Calculated properties

HSE06@PBE run on InGaAlAs3 (Cm), (010) surface, 4.1 Å film finished: calculated band-gap energy = 2.3 eV